Simulation summary

When Mg2GeTe4 (space group I-42m) is calculated with GGA-PBEsol, the E_form is -0.41 eV atom⁻¹.

When strontium hexafluorogermanate (space group No. 225) is calculated with HSE06+BSE, the binding energy of the lowest Q = 0 exciton is 3.098 eV, the lowest optically allowed excitonic transition energy is 6.507 eV and the index of refraction at 589 nm (excitons included) is 1.361.

We ran LDA on rutile vanadium dioxide (+1.5% axial strain in the [110] direction) and found that its mean density of states in a window of roughly ±0.2 eV centred on E_F is 0.587 states/eV per atom, its spin polarisation of the electronic states near the Fermi level is 69.70 % and its maximum spin magnetic moment on a single atom is 0.953 Bohr magnetons.

We ran HLE17 on 2H-CuScO₂ (+1.5% uniaxial deformation along [0001], cell otherwise fixed) and found that its average electron effective mass is 0.73 m_0.

We ran HSE on CuAlS2 (space group Cm) and found that its computed electronic band gap is 0.89 eV. Experiment gives CuAlS2 (chalcopyrite, I-42d) a band gap of 3.5 eV.

When Mn₂NbZr₂ (space group No. 71) is calculated with GGA-PBEsol, the bulk modulus K is 163 GPa.

We ran sX-LDA on BiLaKCsS₄ (space group No. 10) and found that its computed minimum direct band gap is 2.494 eV.

When CdPbSTe (space group No. 160) (+1.5% (0001) biaxial strain) is calculated with HSE, the out-of-plane strain normal to (0001) is -1.535 %.

When Ta2Mn2Cr3Ru (space group Pmmm) (on the lattice of Mn2V2Cr3Ru) is calculated with GGA-PBEsol, the ⟨d_NN⟩ is 2.451 Å and the average of the 14 shortest interatomic distances from the Ta site is 2.650 Å.

When C7H4Br2O (space group P21/m) (+3% biaxial strain in the (010) plane, other dimensions held) is calculated with LDA, the average electron effective mass is 4.46 m_0.

We ran MEAM (force field) on Co₃Fe₂Mn₅ (space group No. 123) and found that its V/N is 11.6 Å³/atom.

We ran HSE on germanium carbide (space group No. 156) (under 6 GPa pressure) and found that its length of lattice vector a is 3.192 Å, its lattice constant c is 36.56 Å, its mass density is 6.101 g/cm³, its ⟨d_NN⟩ is 1.955 Å, its shortest Ge–X distance (X in the first shell) is 1.955 Å and its longest Ge–X distance (X = first-shell neighbor) is 1.964 Å.

When Cu₄AgIr₃ (space group No. 8) (+0.5% (001) biaxial strain) is calculated with GGA-PBEsol, the V/N is 13.3 Å³/atom.

When MoH₃F₃ (space group No. 160) (under 12 GPa pressure) is calculated with evGW0@r2SCAN, the computed minimum direct band gap is 5.884 eV.

We ran PET-OMat-S (machine-learned potential) on Al₃Rh₂W (space group No. 123) and found that its wavenumber of the lowest-lying optical phonon at the Brillouin zone centre (negative if imaginary) is 99.32 cm^-1.

We ran GGA-PBEsol on BaSe₂Mo₂O₁₁ (space group No. 36) (+0.75% (010) biaxial strain) (remark: doubtful) and found that its orientationally averaged effective hole mass (harmonic average) is 3.839 m_0.